Simulation summary

| formula | symmetry | case | method | remark | result | observed |
|---|---|---|---|---|---|---|
| Sr<sub>4</sub>SnTe<sub>5</sub> | R-3m | carriers: holes, per-atom: 0.1 | DFT (PBEsol) | - | superconducting T<sub>c</sub> at 0.1 holes/atom 10.2 K; superconducting T<sub>c</sub> from an anisotropic calculation at a hole concentration of 0.1 per atom 12.4 K; electron-phonon coupling constant λ at a doping of 0.1 holes per atom 1.80; logarithmically averaged phonon frequency ω<sub>ln</sub> for hole doping of 0.1 per atom 5.9 meV | - |
| La<sub>2</sub>Zn<sub>6</sub>Si<sub>3</sub> | P-62m | - | DFT (r2SCAN) | - | ΔE<sub>f</sub> -0.48 eV per atom | - |
| LiCaSnCl<sub>5</sub> | P1 | - | r2SCAN+rVV10 | - | atomic volume 27.8 Å^3/atom | - |
| antiperovskite Ti<sub>3</sub>InN | - | - | DFT (PBEsol) | - | calculated density 6.33 g/cc; electronic density of states at the Fermi level N(E<sub>F</sub>) 0.92 per eV per atom | density = 6.15 g/cm³ (cubic, X-ray density) |
| Cs<sub>4</sub>Pr<sub>2</sub>Se<sub>3</sub>S<sub>4</sub> | P2 | gap: HSE06, wavelength: 589, thickness: 500 | DFT (r2SCAN) | 4f levels left out | calculated Kane parameter E<sub>p</sub> for the transition across the lowest direct bandgap 0.42 eV | - |
| Ag<sub>3</sub>GeS<sub>4</sub> | I-42m | - | r2SCAN+rVV10 | - | calculated density 4.95 g/cc; ΔE vs. competing phases 43 meV atom⁻¹; E<sub>coh</sub> 3.44 eV per atom; electronic density of states at the Fermi level N(E<sub>F</sub>) 0.92 per eV per atom | - |
| cinnabar-type HgSe | P3221 | - | r2SCAN+D4 | - | calculated density 8.68 g/cc; ΔE vs. competing phases -157 meV atom⁻¹ | HgSe (tiemannite, F-43m): density = 8.39 g/cm³ |
| Bi<sub>2</sub>O<sub>2</sub>Te | C2/m | - | DFT (r2SCAN) | - | calculated density 8.40 g/cc; ΔE vs. competing phases 77 meV atom⁻¹; E<sub>coh</sub> 3.38 eV per atom | - |
| AlO(OH) | Cmc2<sub>1</sub> | - | DFT (r2SCAN) | - | hydrostatic charge constant (d<sub>h</sub>) 6.2 pC/N; lowest principal piezoelectric d coefficient (E ∥ polar axis) 0.2 pC/N; largest shear piezoelectric strain constant 10.6 pC/N; largest squared coupling factor of the thickness-shear mode 15.9 % | - |
| IrZn<sub>2</sub> | Cmcm | - | r2SCAN+rVV10 | - | ΔE<sub>f</sub> -0.28 eV per atom | - |
| Ba4SrCo2N4 | P21/c | - | hybrid DFT (HSE06) | - | calculated direct band gap 0.95 eV | - |
| TaNb5InSb | Pmm2 | - | DFT (r2SCAN) | - | calculated density 9.86 g/cc; ΔE vs. competing phases 41 meV atom⁻¹; E<sub>coh</sub> 5.81 eV per atom; electronic density of states at the Fermi level N(E<sub>F</sub>) 1.26 per eV per atom | - |
| Bi<sub>4</sub>As<sub>2</sub>Se<sub>3</sub> | P-3m1 | - | r2SCAN+rVV10, at 300 K with vibrations | - | r2SCAN volume at 300 K including vibrational effects 28.43 Å^3/atom | - |
| Ge<sub>3</sub>O<sub>3</sub>N<sub>2</sub> | Cmc2<sub>1</sub> | - | DFT (r2SCAN) | - | calculated density 5.81 g/cc; ΔE vs. competing phases 170 meV atom⁻¹; E<sub>coh</sub> 4.64 eV per atom | - |
| NaCa2GdFe4Ti8O24 | Pmm2 | - | r2SCAN+U | - | lowest zone-centre optical mode frequency 54 cm⁻¹ | - |
| zinc blende SnSi | - | temperature: 300 | Boltzmann equation in r2SCAN+rVV10 | - | direction-averaged lattice thermal conductivity κ<sub>L</sub> at 300 K from dispersion-corrected r2SCAN 79.5 W/(m K); r2SCAN BTE phonon thermal conductivity κ<sub>ph</sub> in the direction of poorest heat conduction at 300 K 79.50 W/(m K); lattice thermal conductivity anisotropy ratio κ<sub>max</sub>/κ<sub>min</sub> at 300 K (BTE, r2SCAN) 1.00; mean relative phonon linewidth at 300 K (BTE, r2SCAN) 0.14 %; off-diagonal fraction κ<sub>OD</sub>/κ<sub>L</sub> at 300 K (BTE, r2SCAN) 0.35 % | - |